Calculated properties

With PBE0-D3(BJ)//ωB97X-D3(BJ), we obtain for the gas-phase dissociation ZnCl(StBu) → ZnCl + StBu (remark: not checked against measurements) a bond dissociation energy at 0 K of 3.32 eV.

Calculations on CH3CCH on a tetragonal MoSi2(110) surface terminated by both Mo and Si atoms with detailed balance with unit sticking on RPBE//rev-vdW-DF2 (remark: the same calculation in rev-vdW-DF2 missed its lab check on binding energies) yield a log10 of the desorption rate constant in s⁻¹ (200 °C) of -3.1, a log10 of the desorption rate constant in s⁻¹ (300 °C) of 0.6 and a log10 of the desorption rate constant in s⁻¹ (400 °C) of 3.1.